Simulation summary

According to HSE06, an aluminum-for-silicon substitution in hafnium silicate (HfSiO4) (No. 141) (charge 0, spin 1/2, about Cs symmetry, nucleus: Hf with 8 O at 2.09 to 2.35 Å, 2.35 Å from the atom with the most spin) (remark: a lower, rearranged state exists; the isotropic part lacks core polarization) has an isotropic ¹⁷⁷Hf hyperfine coupling a of -10.0 MHz and an axial ¹⁷⁷Hf hyperfine coupling b (A∥ = a + 2b) of -0.51 MHz. At the DD-PBE0 on HSE06 geometries level, the hydrogen interstitial complexed with the hydrogen interstitial in o-hafnium oxide (No. 29) (charge +1, spin 1/2, about C1 symmetry, nucleus: Hf with 7 O at 2.13 to 2.21 Å and 1 H at 2.45 Å, 2.59 Å from the atom with the most spin) (remark: hardly checked against measurements for such a metal; this charge is never the stable one; the electron may be partly the host's own; the orbital term is left out, and may be large; the isotropic part lacks core polarization) shows an isotropic ¹⁷⁷Hf hyperfine coupling a of 0.27 MHz and an axial ¹⁷⁷Hf hyperfine coupling b (A∥ = a + 2b) of 10.6 MHz. According to DD-PBE0 on HSE06 geometries, a copper-for-hafnium substitution in HZO (HfZrO4) (No. 7) (polar orthorhombic phase, Hf and Zr in alternate (001) planes, charge -1, spin 1, about C1 symmetry, nucleus: Hf with 7 O at 2.03 to 2.32 Å, 3.71 Å from the atom with the most spin) (remark: hardly checked against measurements for such a metal; the isotropic part lacks core polarization) has an isotropic ¹⁷⁷Hf hyperfine coupling a of 1.93 MHz and an axial ¹⁷⁷Hf hyperfine coupling b (A∥ = a + 2b) of 0.61 MHz.